formula; space group; system; method; remark; result
bilayer of MoSiGeN4 (N-Ge-N-Mo-N-Si-N from the bottom) on MoSi2N4 in AbBcBbA CbBaBbC stacking; -; sites lettered from the bottom, anions in capitals, strained to a common lattice; r2SCAN+rVV10; not checked against measurements; "valence-band maximum (VBM) at Γ vs. vacuum above the slab -4.822 eV; contribution of layer 1 from the bottom to the valence band maximum 98 %; contribution of layer 2 from the bottom to the valence band maximum 2 %; conduction band minimum at K relative to the top vacuum level -3.679 eV; layer-resolved CBM weight (layer 1, numbered bottom to top) 0.00 %; layer-resolved CBM weight (layer 2, numbered bottom to top) 100 %"
homogeneous gas reaction in which W(CH3)6 and BH3 swap ligands to yield WH(CH3)5 and BH2CH3; -; -; ωB97M-V//ωB97X-D3(BJ); not checked against measurements; "reaction enthalpy ΔH_r (298 K) -58.8 kJ/mol; Gibbs free energy of reaction at 100 °C and 1 bar -73.4 kJ/mol; Gibbs free energy of reaction at 200 °C and 1 bar -77.1 kJ/mol; Gibbs free energy of reaction at 300 °C and 1 bar -80.6 kJ/mol; Gibbs free energy of reaction at 400 °C and 1 bar -84.2 kJ/mol"
hydrogen-terminated germanium (111) surface with a single hydrogen atom on every outermost germanium atom; -; ordered monolayer of the alkene C14H28 (Ge-H* + R-CH=CH2 → Ge-CH2CH2R*, R = dodecyl), 4.81 molecules per nm², 2 per cell; rev-vdW-DF2; "this kind of calculation missed its lab check; such tilts were far too large"; average tail tilt angle from the surface normal 34.5 deg
reaction H2* → 2 H* on Si-terminated PtSi(011) (axes b < a < c) precovered with 12.7 Pt per nm²; -; 1.58 nm² cell; rev-vdW-DF2; "this method missed its lab check on clean surfaces' barriers; the surface itself rearranges; the layer rearranges into a lower form than its reference; it may split as it lands; the layer has a lower arrangement that the search missed; counts from the reactant's rearranged layer; the layer is metastable"; activation energy (E_a) relative to the adsorbed reactant state 0.02 eV
Mo(110), with half a layer of O in threefold hollows (2×1); -; "band of the in-plane vibration of H bonded to three Mo (the lower in wavenumber of 2 such; one mode per cell) at the reacting site after the step H2S → SH* + H* (H2S dissociates at a bond to H), 1.1 nm² cell"; PBEsol; "not checked against measurements; the product may have lower forms"; absolute IR intensity A per cell (E-field perpendicular to the surface) 0.1 km/mol
F occupying the oxygen site in a-InGaZnO4; -; at an O site originally bonded to Ga at 1.84 Å, Ga at 1.88 Å, Zn at 2.03 Å; r2SCAN; "a learned potential made the glass; not checked against measurements; one site in one model; one of its charges may have a lower form; includes a lasting rearrangement of the glass; in a larger cell the conduction band may take its electrons"; (+/-) CTL below the CBM -1.34 eV
otherwise clean pseudomorphic Si0.5Ge0.5(001)-2×1 on Si (−2.0% in-plane strain); -; "reaction GeCl3* → GeCl2* + Cl* (decomposition of an adsorbed fragment; the group's Cl moves to a surface Si atom that is two bonds from its site, and its Ge atom bonds to a surface Ge atom that is two bonds from its site) at the two atoms of one dimer (Si-GeCl3 and Si-Cl), 2.36 nm² cell"; r2SCAN+rVV10; "a state with two lone dangling bonds may have a lower, spin-polarized form; one random arrangement of the alloy; the reference surface relaxed to a lower form; the surface rearranged as it relaxed"; "formed Cl-Si bond length in the final state (FS) 2.07 angstrom; length of the newly formed Ge-Ge bond in the product 2.56 angstrom"
cubic tantalum monocarbide; Fm-3m, No. 225; unsupported 2.97-nm-thick nanosheet with (111) faces, made, 23 atomic layers, both faces Ta-terminated; PBEsol on rescaled r2SCAN geometries; not checked against measurements; "energy per atom relative to the bulk crystal at 0 K (excess atoms referenced to Ta metal) 0.097 eV atom⁻¹; excess energy normalised by nominal surface area (T = 0 K, extra atoms referred to tantalum metal) 2.10 J m⁻²"
low quartz (silicon dioxide); -; hafnium-sulfur pair (HfSi–SO), charge +3, spin 1/2, about C1 symmetry, nucleus: Hf with 6 O at 1.89 to 2.56 Å, part of the defect, 3.84 Å from the atom with the most spin; PBEsol on HSE06 geometries; -; spin density integrated over the atom's Voronoi cell 0.003 electrons
β-Ga2O3; C2/m; Fe on Ga's site next to Zr on Ga's site, charge +1, spin 5/2, on the Ga site with 6 O at a mean 2.00 Å and the Ga site with 6 O at a mean 2.00 Å, about C1 symmetry, nucleus: O with 3 Ga at 1.87 to 2.10 Å and 1 Fe at 2.05 Å, 2.05 Å from the atom with the most spin; HSE06; -; "¹⁷O isotropic hyperfine coupling constant -9.96 MHz; anisotropic part b of the ¹⁷O hyperfine interaction (A∥ = a_iso + 2b) -2.94 MHz; ¹⁷O quadrupolar coupling constant C_Q -2.58 MHz; η 0.34; spin density integrated over the atom's Voronoi cell 0.089 electrons; site-projected net spin of s character (PAW sphere) 0.006 electrons"
hexagonal Ta2AlC; P6_3/mmc, No. 194; antimony diffusion by exchange with a vacancy, on Al's site, paired with a vacancy of Al; r2SCAN; this method missed its lab check; Q at fixed vacancy concentration 0.16 eV
reaction AlH3(N(CH3)3)* → AlH3* + N(CH3)3* on Al-terminated RuAl(100) precovered with 2.5 Me-amd per nm²; -; 1.61 nm² cell, Me-amd: N,N'-dimethylacetamidinate; harmonic transition-state theory on optB88-vdW//rev-vdW-DF2; "the same calculation in rev-vdW-DF2 missed its lab check on clean surfaces' barriers; only an estimate, as no saddle converged; may be too fast, as any rise to the separated fragments isn't counted"; "log10(k_1/s⁻¹), forward step, T = 200 °C 9.9; log10(k_1/s⁻¹), forward step, T = 300 °C 10.6; log10(k_1/s⁻¹), forward step, T = 400 °C 11.1"
Si dangling bond with three N back-bonds plus an added S atom near the interface between SiO2 and Si3N4; -; 6.8 Å into the amorphous Si3N4 from interface 1; HISS; "one site in one model; a metastable level in HSE06; the glass itself may hold the carrier; a lower structure may be missing; the passivant also bonds to other atoms; its rebonding leaves an atom further out short of a bond; the same calculation in HSE06 missed its lab check"; trap energy E_T − E_V for the +2/+1 transition, with respect to the a-Si3N4 valence band 0.12 eV
4H-SiC; P63mc; Cl on C's site next to Sc on Si's site, 4H polytype, charge +1, spin 1/2, on the quasi-cubic site of C and the quasi-cubic site of Si, about Cs symmetry, nucleus: Si with 3 C at 1.83 to 1.84 Å, 1 Cl at 2.53 Å and 2 Si at 2.60 to 2.61 Å, with the most spin; r2SCAN on HSE06 geometries; the isotropic part lacks core polarization; "isotropic part of the ²⁹Si hyperfine tensor -160 MHz; ²⁹Si dipolar hyperfine coupling T (A∥ = a_iso + 2T) -51.6 MHz"
monoclinic HfO2(001) hydroxylated to 7.6 bridged OH groups/nm²; -; "surface Hf atom (bonded to 6 O, and to Br of the adsorbate; 1.1 Å below the adsorbate-free surface's top heavy atom) beside reacted HBr (split into Br (on Hf) and H (on O)), coverage 0.95 per nm²"; r2SCAN+rVV10; other products may be lower; "minimum Hf–O bond length 2.06 angstrom; largest bond length d(Hf–O) 2.25 angstrom; surface–adsorbate Hf–Br bond length 2.81 angstrom"
reaction Ni(iPr-dad)2* → Ni(iPr-dad)* + iPr-dad* on Ni/Si-terminated NiSi(111) precovered with 3.9 I per nm²; -; 1.54 nm² cell, iPr-dad: 1,4-diisopropyl-1,4-diazabutadiene; harmonic transition-state theory on optB88-vdW//rev-vdW-DF2; "the same calculation in rev-vdW-DF2 missed its lab check on clean surfaces' barriers; a lower path may have been missed; may be too fast, as any rise to the separated fragments isn't counted"; "log10(k_1/s⁻¹), forward step, T = 200 °C 3.7; log10(k_1/s⁻¹), forward step, T = 300 °C 5.2; log10(k_1/s⁻¹), forward step, T = 400 °C 6.3"
an extra Sr atom in amorphous sp²-bonded BN; -; charge +2, mean over cells; r2SCAN; the glass is a bond-switching model; "Q_Bader(Sr) at the initial minimum of the migration path 1.65 e; net magnetic moment (spin) before the hop 0.0 Bohr magnetons; Sr nearest-neighbor distance before migration 2.54 angstrom; network deformation energy of the glass in the initial configuration of the diffusion hop -0.73 eV"
O-transfer step from adsorbed CH3NC(CH3)O to the Cu(111) surface, CH3NC(CH3)O* → CH3CNCH3* + O*; -; -; rev-vdW-DF2; -; "d(C–O) at the transition state for the bond being cleaved 1.91 angstrom; magnitude of the TS imaginary frequency with the slab atoms held fixed 360 cm⁻¹; transition-state net Bader charge of the adsorbate -0.93 e; change in forward activation energy on including zero-point energy -0.08 eV"
transition state of the gas-phase ligand exchange PtH(CH3)(cod) + AlH3 → PtH2(cod) + AlH2(CH3); -; "singlet path, step 1 of 2; cod: 1,5-cyclooctadiene"; ωB97X-D3(BJ); -; "Al–C distance (bond formed in the reaction) 2.40 angstrom; MBO of the Al–C bond that forms in the reaction 0.32"
Ru-for-Al substitution at the NiAl(110)‖bcc-Ta(110) coincidence interface; -; one solute atom per 0.70 nm², matched at 2:3 surface cells, rotated by 0°, Ta strained by 0.1% and 0.1%; PBEsol; "not checked against measurements; an idealized interface, with no sites tried inside the Ta"; E_seg,min (from a substitutional site in bulk NiAl, negative if bound) -1.08 eV
θ-aluminum oxide; C2/m, No. 12; oxygen divacancy (VO–VO), charge -1, spin 1/2, on the O site with 3 Al at a mean 1.83 Å and the O site with 3 Al at a mean 1.79 Å, about C1 symmetry, nucleus: Al with 4 O at 1.89 to 2.07 Å, with the most spin; HSE06; the isotropic part lacks core polarization; "isotropic hyperfine parameter a for ²⁷Al 764 MHz; ²⁷Al anisotropic hyperfine constant b (A∥ = a + 2b) 18.2 MHz"
InCp adsorbed on bare wurtzite ZnO(10-10); -; coverage 0.75 per nm², intact; r2SCAN+rVV10; partly dissociated, with a bond stretched by over 18%; adsorbate preparation energy 1.39 eV
Si-site P complexed with H in the vicinity of the interface between SiO2 and basal-plane 4H-SiC; -; 3.2 Å into the 4H-SiC from interface 1, the Si face, (0001), of 4H-SiC against SiO2; r2SCAN; "one site in one model; a metastable level in HSE06; the same calculation in HSE06 missed its lab check"; thermodynamic charge-state transition energy (+1/0) measured from the valence band top of 4H-SiC 1.10 eV
wurtzite Al0.67Sc0.33N(0001) grown on W(110) and capped with Al(111), under short-circuit conditions; -; 8 cation planes thick, ordered alloy with zigzag chains of the rarer cation, bcc W and fcc Al strained to fit the film, abrupt single-domain model, polarized toward the top interface; r2SCAN+rVV10; the same calculation in HSE06 missed its lab check; "n-type Schottky barrier with polarisation pointing away from the interface 0.91 eV; n-type Schottky barrier with polarisation pointing towards the interface 1.13 eV; p-type Schottky barrier with polarisation pointing away from the interface 2.38 eV; hole barrier height for polarization directed toward the interface 2.17 eV"